Computed values

Compound; System; Theory; Remark; Result
hydroxylated cubic bixbyite In2O3(111) (3.4 bridging OH/nm²); "N atom (in C12H33HfN4; bonded to H, 2 C and Hf; donating an H bond to O) of reacted Hf(NEtMe)4 (turned into C12H33HfN4 (with H from the slab, on O)), adsorbed at an areal density of 0.56/nm²"; r2SCAN+rVV10; other products may be lower; "bond length N-H 1.05 Å; shortest bond length N-C 1.48 Å; longest bond length N-C 1.49 Å; bond length N-Hf 2.35 Å; hydrogen-bond length from H to its acceptor (donated to O) 1.74 Å; height above the adsorbate-free surface's top heavy atom 2.0 Å"
clean (110)-oriented GaAs surface; "N atom (in NH2; bonded to 2 H, and to Ga of the surface) of the adsorbed product of the step NH3 → NH2* + H* (NH3 dissociates at a bond to H), adsorbed at an areal density of 0.74/nm²"; r2SCAN+rVV10; the product may have lower forms; "bond length N-H 1.01 Å; bond length N-Ga (to the surface) 1.85 Å; height above the adsorbate-free surface's top heavy atom 1.4 Å"
(10-10) surface of GaN with one OH group bound to each outermost gallium atom and one hydrogen atom to each outermost nitrogen atom; "N atom (in C8H25HfN4; bonded to H, 2 C and Hf) of reacted Hf(NMe2)4 (split into C6H18HfN3 (on O) and C2H7N (with H from the slab, with no bond to the surface)), adsorbed at an areal density of 1.01/nm²"; r2SCAN+rVV10; other products may be lower; "bond length N-H 1.02 Å; shortest bond length N-C 1.47 Å; longest bond length N-C 1.48 Å; bond length N-Hf 2.60 Å; height above the adsorbate-free surface's top heavy atom 1.7 Å"
clean (100)-oriented TiN surface; "N atom (in C4H10N; bonded to H and C, and to Ti of the surface) of the adsorbed product of the step SiH2(NHtBu)2 → SiH2(NHtBu)* + NHtBu*, adsorbed at an areal density of 0.86/nm²"; r2SCAN+rVV10; "the program warned about the relaxation's electronic state; the product may have lower forms"; "bond length N-H 1.02 Å; bond length N-C 1.46 Å; bond length N-Ti (to the surface) 1.97 Å; height above the adsorbate-free surface's top heavy atom 2.1 Å"
pristine copper (111) substrate; "N atom (in H3N2; bonded to H and N, and to 2 Cu of the surface) of the adsorbed product of the step N2H4 → NHNH2* + H* (N2H4 dissociates at a bond to H), adsorbed at an areal density of 1.14/nm²"; r2SCAN+rVV10; the product may have lower forms; "bond length N-H 1.02 Å; bond length N-N 1.45 Å; shortest bond length N-Cu (to the surface) 1.95 Å; longest bond length N-Cu (to the surface) 2.01 Å; height above the adsorbate-free surface's top heavy atom 1.6 Å"
pristine cobalt (0001) substrate; "N atom (in NH2; bonded to 2 H, and to 2 Co of the surface) of the adsorbed product of the step NH3 → NH2* + H* (NH3 dissociates at a bond to H), adsorbed at an areal density of 1.19/nm²"; r2SCAN+rVV10; the product may have lower forms; "bond length N-H 1.02 Å; shortest bond length N-Co (to the surface) 1.94 Å; longest bond length N-Co (to the surface) 2.00 Å; height above the adsorbate-free surface's top heavy atom 1.7 Å"
hydroxylated anatase TiO2(001) surface (4.7 terminal OH/nm²); N atom (bonded to 2 H and C, and to Ti of the surface) of intact adsorbed BuNH2, adsorbed at an areal density of 0.78/nm²; r2SCAN+rVV10; "the real surface's full reconstruction is left out; at best metastable, as a reacted form is lower"; "bond length N-H 1.02 Å; bond length N-C 1.48 Å; bond length N-Ti (to the surface) 2.25 Å; height above the adsorbate-free surface's top heavy atom 0.5 Å"